Computed values

Formula  Symmetry  Method  Result
SrEu(OH)<sub>2</sub>I<sub>2</sub>  Cm  r2SCAN  electron density of states mass 0.21 m_e; effective density of conduction states at 300 K 2.3e+18 per cm³; distance to the next conduction band of its spin 1.16 eV; distance to the conduction bottom of the other spin 0.15 eV; hole density of states mass 20 m_e; effective density of valence states at 300 K 2.2e+21 per cm³
C<sub>15</sub>H<sub>17</sub>N<sub>5</sub>S<sub>2</sub>  P-1  r2SCAN+rVV10  distance to the next valence band 0.00 eV
CsSnSb  P63mc  r2SCAN+rVV10  shear modulus 14.1 GPa; Young's modulus 35.5 GPa; Poisson ratio 0.26; density 5.08 g/cm³; hydrostatic bulk modulus 24.7 GPa; universal anisotropy index 0.13
Zr6AuIn  Pm-3  r2SCAN  interband ε2 (3 eV) 9.9; interband ε2 (5 eV) 6.7
PtCd<sub>4</sub>  Im-3m  r2SCAN  nearest neighbours (Pt–Cd) 2.70 Å
Rh<sub>2</sub>IrZn<sub>9</sub>  P-1  r2SCAN  states at the Fermi level per eV per atom of its element (Rh 4d) 0.64; states at the Fermi level per eV per atom of its element (Ir 5d) 0.66; states at the Fermi level per eV per atom of its element (Zn 3d) 0.009
Rb<sub>2</sub>NaLaBr<sub>6</sub>  P2<sub>1</sub>/c  r2SCAN+rVV10 shifted to the HSE06 gap  refractive index at long wavelengths 1.71; electronic permittivity 2.91; refractive index at 589 nm 1.74; birefringence at long wavelengths 0.006; birefringence at 589 nm 0.006; Abbe number 36
BaSr<sub>2</sub>RhO<sub>6</sub>  P2<sub>1</sub>/c  r2SCAN shifted to the HSE06 gap  refractive index at long wavelengths 2.58; electronic permittivity 6.66; refractive index at 589 nm 3.35; birefringence at long wavelengths 0.062; birefringence at 589 nm 0.640; onset of direct absorption at 1 per μm 1.59 eV
Ta<sub>4</sub>BSe<sub>5</sub>  C2/m  r2SCAN  electrons per atom (filled shells, Ta 5d) 3.8; band centre from the Fermi level (filled shells, Ta 5d) -3.55 eV; electrons per atom (filled shells, B 2p) 2.6; band centre from the Fermi level (filled shells, B 2p) -3.95 eV; electrons per atom (filled shells, Se 4p) 4.4; band centre from the Fermi level (filled shells, Se 4p) -3.74 eV
CsNaAg<sub>2</sub>I<sub>4</sub>  I222  r2SCAN + SOC  valence spin splitting 3 meV; valence spin splitting coefficient α 0.09 eV Å; conduction spin splitting 0.00 meV; conduction spin splitting coefficient α 0.06 eV Å
Ag<sub>3</sub>ZnAl<sub>4</sub>  Immm  r2SCAN  states at the Fermi level 0.29 per eV per atom
Hf<sub>6</sub>MnRh<sub>5</sub>  Immm  r2SCAN  states at Fermi level with spin-orbit coupling 0.81 per eV per atom; cohesive energy with spin-orbit coupling 6.23 eV/atom
Ba3PdPt  C2/m  r2SCAN  elastic constant (C11) 28.1 GPa; elastic constant (C12) 16.9 GPa; elastic constant (C13) 14.7 GPa; elastic constant (C22) 44.7 GPa; elastic constant (C23) 11.8 GPa; elastic constant (C33) 36.6 GPa
Ti<sub>2</sub>Pd<sub>4</sub>In<sub>3</sub>  C2/m  r2SCAN  elastic constant (C11) 142 GPa; elastic constant (C12) 130 GPa; elastic constant (C13) 79.4 GPa; elastic constant (C22) 197 GPa; elastic constant (C23) 104 GPa; elastic constant (C33) 184 GPa
LiCrSnS<sub>4</sub>  Imma  r2SCAN  sizes of spin moments (with spin-orbit coupling, Cr) 2.75 μB
Ag2AlF5  Cmcm  r2SCAN + SOC  valence spin splitting 0.00 meV; valence spin splitting coefficient α 0.00 eV Å; conduction spin splitting 0.00 meV; conduction spin splitting coefficient α 0.00 eV Å
Ti<sub>4</sub>CoGa<sub>3</sub>  Pmm2  r2SCAN  electrons per atom (filled shells, Ga 4p) 2.5; band centre from the Fermi level (filled shells, Ga 4p) -3.02 eV
Y<sub>2</sub>MgPdO<sub>6</sub>  R-3  r2SCAN  electron density of states mass 7.2 m_e; effective density of conduction states at 300 K 4.8e+20 per cm³; distance to the next conduction band 0.05 eV; hole mass 2.0 m_e; hole density of states mass 4.8 m_e; effective density of valence states at 300 K 2.6e+20 per cm³
Rb<sub>2</sub>ZnSi<sub>2</sub>O<sub>6</sub>  C222<sub>1</sub>  HSE06  calculated band gap 5.89 eV
GaPBr  R-3m  r2SCAN+rVV10  mean Bader charge (Ga) 1.06 e; mean Bader charge (P) -0.61 e; mean Bader charge (Br) -0.45 e
SrScSi<sub>4</sub>N<sub>7</sub>  P6<sub>3</sub>mc  r2SCAN  bulk over shear modulus 1.49; longitudinal sound speed 9.73 km/s; transverse sound speed 5.79 km/s; mean sound speed 6.41 km/s; Debye temperature 855 K; minimum lattice thermal conductivity 2.4 W/(m K)
CeNiBr<sub>6</sub>  P-31m  r2SCAN+U+rVV10  Curie Weiss temperature -1.6 K
Mg<sub>2</sub>In<sub>2</sub>Se<sub>4</sub>S  P-3m1  r2SCAN+rVV10  formation energy -1.05 eV/atom
Sr<sub>3</sub>Pd<sub>2</sub>Au<sub>2</sub>Ge<sub>4</sub>  Immm  r2SCAN  colour CIELAB (L*) 79; colour CIELAB (a*) -3; colour CIELAB (b*) 8; colour CIELAB (C*) 8